We ran optB88-vdW on a thin (10-10)-oriented layer of TiV2 (ca. 13 Å thick, outermost vanadium exchanged for niobium) and found that its work function φ is 3.60 eV. When Y6Rh4Zn5Au [Amm2] is calculated with PET-OMAD-S (machine-learned potential), the volume per atom is 19.8 Å^3/atom. When V_Pt⁰ (next to 2 Hf and 10 Pt) in HfPt8 [I4/mmm] (27-atom simulation cell) is calculated with HSE06, the D(E) averaged from about 0.4 eV below to about 0.4 eV above EF is 0.620 states/eV per atom. We ran r2SCAN on V_Zn⁰ (site 1 of 3) in Ca2MgZn4Al3 [P-4m2] (30-atom simulation cell) and found that its average outward relaxation of the first-neighbor shell around the defect is -0.700 Å and its largest host-atom relaxation distance is 0.701 Å. We ran optB86b-vdW on Sc3Ni8In [P3m1] and found that its D(E) averaged from about 0.4 eV below to about 0.4 eV above EF is 0.839 states/eV per atom. We ran LDA on the (11-20) surface plane of B4 MgS (thickness t = 18.1 Å) and found that its E_vac − E_CBM is 3.56 eV. When HfS3 [P21/m] is calculated with HSE06+D3(BJ), the volume per atom is 19.3 Å^3/atom. We ran PBEsol on the (001) surface of FeNb2O6 [C2/m] (11.9 Å film) and found that its largest single-site spin moment (m_max) is 3.305 μB. We ran PBEsol on Pt3Ag2 [R-3m] and found that its D(E) averaged from about 0.2 eV below to about 0.2 eV above EF is 0.841 states/eV per atom, its VRH shear modulus G is 66.58 GPa, its Young's modulus (Voigt–Reuss–Hill average) is 181.0 GPa, its second-order elastic constant C11 is 359.0 GPa, its second-order elastic constant C12 is 163.0 GPa and its second-order elastic constant C13 is 145.2 GPa. We ran HSE06+D3(BJ) on a two-dimensional crystal of ZrBrCl [R3m] (4-layer stack) and found that its calculated smallest valence-to-conduction band gap at the same k-point is 1.045 eV and its mh* (harmonic average over directions) is 0.405 m₀. When MgPt2AlGa [Fmm2] is calculated with WC, the D(E) averaged from about 0.4 eV below to about 0.4 eV above EF is 0.378 states/eV per atom. We ran HSE06 on the (10-10) surface plane of La3CrAl3Ge2 [P-62m] (thickness t = 6.2 Å) and found that its net magnetization is 0.49 Bohr magnetons per atom.